Compound; Space group; Case; Functional; Remark; Surface energy [J/m2]
zinc scandium nitride (ZnSc3N2); P6_3/mmc; (10-10) surface plane; r²SCAN; -; 1.21
Cs5P2I2; Cmce; (011) surface plane; r2SCAN+rVV10; perhaps lowered by a distortion; 0.23